First-principles data

LAK on r2SCAN geometries predicts that an In atom (bonded to 6 O; 3.40 Å from the defect) at an O vacancy holding two H (charge 0; as two H on metals; the missing O was bonded to 4 In; nearest metals In at 2.3 Å, In at 2.6 Å, In at 2.6 Å, In at 2.8 Å and Zn at 3.0 Å) in amorphous In-Zn mixed oxide with a molar In-to-Zn ratio of 1:2 (remark: such values missed their lab check, which had only other elements; a learned potential made the glass) has an indium-115 quadrupolar coupling C_Q of 286 MHz.

LC-ωPBE-D3(BJ)/SMD//B3LYP-D4 predicts that ethylenediamine-promoted Si–Ge bond hydrolysis of the SiGe cluster model SiH2(GeH3)-GeH3 in water (associative pathway, 3 additional explicit waters, etchant concentration 1 mol/L) (remark: this method missed its lab check; ωB97M-V's barriers for Ge and SiGe are far above those from measured etch rates) has an overall free-energy barrier ΔG‡ (25 °C, largest climb from the reactants or any earlier minimum) of 73.6 kJ mol⁻¹ and a log10 of the pseudo-first-order Eyring rate constant per bond in s⁻¹ at 25 °C and 1 mol/L etchant of -0.1.

HSE06 gives the O_N-Vac_N associate in aluminum nitride (charge -1, spin 1/2, about Cs symmetry, nucleus: Al with 4 N at 1.86 to 1.90 Å, 5.2 Å from the atom with the most spin, mean of 2 alike) (remark: the sign means little, as η is near 1) a quadrupole coupling constant CQ(²⁷Al) of 2.38 MHz and an asymmetry of the EFG tensor of 1.

r²SCAN gives the recoil ejection of SiH from the surface of (100) silicon substrate, originally bare with buckled dimers in a p(2×2) pattern, that has taken up 5.1 × 10¹⁴ H atoms cm⁻² (entire SiH fragment knocked perpendicularly away from the surface, initially held by 3 Si–Si bonds with its Si atom 1.39 Å lower than the highest atom, lateral cell area 1.18 nm², 0 K) (remark: this method missed its lab check on differences between elements' cohesive energies) a neutral SiH removal energy at frozen geometry of 6.97 eV.

DD-PBE0 on HSE06 geometries gives Ti_C in cubic diamond (carbon) (charge -1, spin 1/2, about D2d symmetry, nucleus: C with 4 C at 1.49 to 1.56 Å, 2.57 Å from the atom with the most spin, mean of 8 alike) an isotropic ¹³C hyperfine coupling constant of 37.8 MHz, an axial component b of the carbon-13 hyperfine tensor (A∥ = a + 2b) of 1.37 MHz and an atomic spin population (Voronoi partitioning) of 0.013 electrons.

a collision-limit estimate on ωB97M-V//PBE0-D3(BJ) gives the gas-phase reaction W(C2H4)(CO)5 → W(C2H4)(CO)4 + CO (remark: not checked against measurements) a log10 of the upper limit to the high-pressure-limit rate constant (s⁻¹) at 200 °C of 1.7, a log10 of the upper limit to the high-pressure-limit rate constant (s⁻¹) at 300 °C of 4.5 and a log10 of the upper limit to the high-pressure-limit rate constant (s⁻¹) at 400 °C of 6.6.

HSE06 gives H_i defect in amorphous In-Zn oxide, cation ratio In:Zn = 1:1 (162-atom cell, configuration 1) (remark: a learned potential made the glass; the activation energy is too high, to judge by measurements) a migration energy for long-range transport measured from the global-minimum site, charge state +1 of 1.20 eV.

rev-vdW-DF2 predicts that an ordered monolayer of the phosphonic acid C18H39O3P (R-PO(OH)2 → RPO3H* + H*, R = octadecyl, H* on a surface anion) on bare m-HfO2(001) surface (molecules packed at 3.79 per nm², 1 to a cell) (remark: this kind of calculation missed its lab check; such tilts were far too large) has a chain tilt angle from the surface normal of 48 °.

HSE06 (partly with r2SCAN force constants) + T-matrix and Boltzmann transport predicts that Li_Si in 3C-silicon carbide (charge state 0, 3 unpaired spins, defect concentration 1e20 cm⁻³) (remark: the same calculation in r2SCAN missed its lab check; leaves out scattering by the defect's spin or reorientation; may not be converged in the phonon mesh; the change in the bonds probably reaches beyond the atoms calculated; from a small supercell, whose images affect the defect strongly) has a thermal conductivity (lattice part, 200 K) of 333 W/(m·K), a thermal conductivity (lattice part, 400 K) of 185 W/(m·K) and a thermal conductivity (lattice part, 600 K) of 133 W/(m·K).

ωB97M-V//ωB97X-D3(BJ) gives the gas-phase dissociative electron attachment e⁻ + ZnMe(OH) → Zn(OH)⁻ + CH3 (remark: not checked against measurements) a thermodynamic threshold energy at 0 K of 1.70 eV.

rev-vdW-DF2 predicts that the reaction Ru(PhEt)(chd)* + O* → Ru(cyclo[C(CHCH3)CHCHCHCHCH])(chd)* + OH* on Ru(0001) precovered with 7.5 O per nm² (1.59 nm² cell, PhEt: ethylbenzene, chd: 1,3-cyclohexadiene) (remark: this method missed its lab check on clean surfaces' barriers) has an Ea relative to separately adsorbed reactants of 1.56 eV.

HSE06 on r2SCAN+rVV10 geometries gives a free-standing (110) film of 6 cation layers cut from tetragonal (P42/nmc) ZrO2 (indexed on a 3.6 × 3.6 × 5.2 Å cell, with 1 × (3 O replaced by 2 N) on each face per 26 Å² cell) (remark: not checked against measurements) a parent-crystal ΔE vs. bulk monoclinic (P21/c) of 95.3 meV per cation.

transition-state theory on PBE0-D3(BJ) on r2SCAN+rVV10 geometries gives one H2O molecule in H-containing amorphous SiBCN (8 at.% H, simulated as Si28B24N54C8H10) (remark: not checked against measurements; the glass is a bond-switching model; may hold only below about 10^-3 Pa; for the intact gas, which may also react with the glass; may be too low, as a cell with no path isn't counted; uncertain by an order of magnitude or more; a real film may be far more permeable; in some cells what the saddle joins is unconfirmed, or the barrier is only a lower bound for its path, or a lower path may be missing, or the gas only turns or shifts at the saddle) a log10 of the permeation coefficient in mol/(m·s·Pa) (low-pressure limit, 25 °C, median of 4 cells) of -21.1.

PBEsol on r2SCAN geometries gives Si migration by the vacancy mechanism in TiAl3 [I4/mmm] (on Al's site, paired with a vacancy of Al) (remark: not checked against measurements; an upper bound; activation energies built on it missed their lab check) an in-plane migration barrier, (001) plane of 0.90 eV, an upper bound on the 3D migration barrier of 1.18 eV and an energy of the highest solute–vacancy exchange transition state above the lowest-energy solute–vacancy pair of 0.89 eV.

HSE06-D3(BJ)//r2SCAN+rVV10 gives the reaction HfCl4 → HfCl3* + Cl* (opening one of the surface's Si-O bonds) on alpha-cristobalite SiO2(101) with 4.9 surface Si-H sites/nm² (in-plane cell area 1.63 nm²) (remark: r2SCAN+rVV10 missed its lab check on barriers) a reaction barrier from the adsorbed state of 1.42 eV and a transition-state energy referenced to the reactants at infinite separation of 0.87 eV.

r²SCAN gives an O atom (bonded to 1 In and 2 Ga at 1.86 to 2.10 Å) in amorphous In-Ga mixed oxide with a molar In-to-Ga ratio of 1:5 (pristine structure from quench run 1) (remark: such values missed their lab check; a learned potential made the glass) a ¹⁷O quadrupole coupling constant (C_Q) of 6.64 MHz and an asymmetry ηQ of the quadrupole coupling tensor of 0.35.

B3LYP-D4/C-PCM with no outer waters predicts that aqueous [Cu(H2O)4]⁺ (tetrahedral, singlet) has a harmonic frequency of the highest-energy normal mode of 3836 cm-1.

ωB97X-D3(BJ) gives the product complex of the gas-phase reaction Zr(N(CH3)2)4 + HOSiH2OSiH2OH → Zr(OSiH2OSiH2OH)(N(CH3)2)3 + HN(CH3)2 (singlet; path: proton relay through the neighboring OH; second reactant: a molecular model of a pair of neighbouring silanols; surface modeled: silica) a H–N separation for the bond created by the reaction of 1.01 Å, a H–N Mayer BO (bond made in the reaction) of 0.93, a H–O separation for the bond created by the reaction of 0.97 Å and a H–O Mayer BO (bond made in the reaction) of 0.85.

scalar-relativistic r2SCAN gives an isolated system of one neutral magnesium atom and one neutral bismuth atom (state: lowest found, ratio: interaction energy / unscreened nuclear repulsion energy) (remark: not checked against measurements) a screening function Φ(R = 0.6 Å) of 0.0356, a screening function Φ(R = 0.7 Å) of 0.0251, a screening function Φ(R = 0.8 Å) of 0.0182 and a screening function Φ(R = 0.9 Å) of 0.0130.

rev-vdW-DF2 on r2SCAN+rVV10 geometries predicts that one W atom on free-standing pristine monolayer 1H-MoS2, at 6% biaxial tension (remark: the same calculation in r2SCAN+rVV10 missed its lab check) has a −ΔE_ads at the most stable site, relative to the free atom of 6.07 eV and an ETS − E_free atom for penetration through the sheet of -3.71 eV.

PBEsol gives the 78.6° [110] asymmetric tilt grain boundary (0 0 1)/(-7 7 2) in fcc Cu (remark: not checked against measurements; a lower structure may exist; may depend on the cell's size) a GB energy of 0.71 J m⁻².

r2SCAN-D4//ωB97X-D3(BJ) gives the ionizing electron–HfCl(OH)2 collision producing HfCl(OH) + OH⁺ + 2e in the gas phase (remark: not checked against measurements; the spin-orbit correction may lower a closed shell slightly too much) a thermodynamic threshold energy at 0 K of 18.73 eV.

r²SCAN gives the recoil ejection of Mo from the surface of Mo(110), with half a layer of O in threefold hollows (2×1) (kick along the outward normal to the Mo atom, which has 10 Mo-Mo and 1 Mo-O bonds to the surface and lies 1.20 Å below the highest atom, 1.12 nm² cell at 0 K) (remark: this method missed its lab check on differences between elements' cohesive energies) a single-point removal energy of neutral Mo with no geometry optimization of 7.70 eV.

ωB97M-V/SMD//B3LYP-D4 predicts that the combined attack of HF and H3O⁺ on a Si(NH2)3-N(CH3)2 cluster representing SiCN with Si–N bond rupture in aqueous medium (reactants plus 3 explicit H2O, preformed etchant complex conc. 1 M, associative mechanism, alt. to lowest path found) (remark: this method missed its lab check; ωB97M-V's Si-N barriers are far below those from measured etch rates) has an overall free-energy barrier ΔG‡ (25 °C, largest climb from the reactants or any earlier minimum) of 42.7 kJ mol⁻¹.

transition-state theory on r2SCAN+rVV10 gives Mo(CO)6 adsorbed on a full inhibitor layer of hexanethiol (bound by HexSH → C6H13S* + ½ H2; 6.1 per nm²), less one molecule per cell, on pristine W(110) (in-plane cell area 1.48 nm²) (remark: not checked against measurements; the reference layer relaxed to a lower form; with estimated vibrations) an Arrhenius E_des for intact molecular desorption at 250 °C of 0.38 eV, a log10 of the prefactor of molecular desorption in s⁻¹ at 250 °C of 16.4, a log10(k_des/s⁻¹) for molecular desorption at 150 °C of 11.9 and a log10(k_des/s⁻¹) for molecular desorption at 250 °C of 12.8.

HISS gives Co_Ge in germanium (total magnetic moment 2 μB for q = -1 and 3 μB for q = -2) (remark: this level is far from its measurements; such values missed their lab check) an emission FWHM at 0 K for electron capture in charge state -1 of 0.08 eV and a luminescence band width at 0 K for capture of a hole by the defect with charge -2 of 0.05 eV.

ωB97M-V without VV10//ωB97X-D3(BJ) gives gaseous Mo(acac)2 (name: bis(acetylacetonato)molybdenum) (remark: not checked against measurements) a static isotropic electronic polarizability α_iso of 28.0 Å^3.

PBE0-D3(BJ)/SMD//B3LYP-D4 gives the cleavage of the Si–N bond of the silicon nitride cluster model Si(NH2)3-N(SiH3)2 by HCl in aqueous solution (extra explicit H2O: 3, etchant: 1 mol/L, preassociated, pathway: direct, no adduct) (remark: this method missed its lab check; the change with temperature is unreliable; probably overstates the barrier, as another protonated group would leave first; ωB97M-V's Si-N barriers are far below those from measured etch rates) a log10(k_Eyring/s⁻¹) per bond at 80 °C with 1 mol/L pre-associated etchant of -10.9.

LAK on r2SCAN geometries gives a Zn atom (with a share of the trapped electrons; neighbours O at 1.98, 1.99 and 2.17 Å; nearest metal In at 2.57 Å; 1.68 Å from the defect) at an O vacancy (charge 0; the missing O was bonded to 3 In and 1 Zn; nearest metals In at 1.7 Å, Zn at 1.7 Å, In at 2.3 Å, In at 2.6 Å and Ga at 3.6 Å) in amorphous-phase InGaZnO4 (remark: such values missed their lab check; a learned potential made the glass) a nuclear quadrupole coupling constant C_Q of ⁶⁷Zn of 23.5 MHz and an asymmetry ηQ of the quadrupole coupling tensor of 0.18.

PBEsol gives diffusion of the Si_Nb-Vac_Nb complex in niobium (path: the lowest for long-range travel) (remark: this method makes the host too soft in shear; an unconfirmed saddle; this method missed its lab check) a dE_m/dε for in-plane biaxial strain, (110) plane (ε > 0 in tension, min. over orientations) of -25 meV/%, a dE_m/dε for in-plane biaxial strain, (110) plane (ε > 0 in tension, max. over orientations) of 0 meV/% and a change in migration barrier per unit tensile strain, uniaxial stress along [100] of -8 meV/%.

r2SCAN + Boltzmann transport with a constant mean free path predicts that GaY3C [Pm-3m] (r2SCAN lattice parameters and atomic positions) (remark: this method missed its lab check; its Fermi surface is small, so slight doping could change this greatly) has a low-field ordinary Hall constant at 295 K (positive if hole-like) of -187 ×10⁻¹⁰ m³/C.

LAK on r2SCAN geometries predicts that the monoclinic β polymorph of Ga2O3 (C2/m) with O-site Cl doping (site fraction 5.56%, dopant density 3.2×10²¹/cm³) (periodic array of neutral dopants, site beside 3 Ga (1 of them tetrahedral), at the undoped r2SCAN lattice, no spin-orbit coupling) (remark: the same calculation in HSE06 missed its lab check) has a Burstein–Moss shift ΔEBM (undoped host, rigid bands, same electron concentration) of 1.893 eV, an electron effective mass from the plasma frequency (undoped host, rigid bands, same n) of 0.587 m_0 and an unscreened Drude plasma frequency of the pure host with equivalent rigid-band electron doping of 2.73 eV.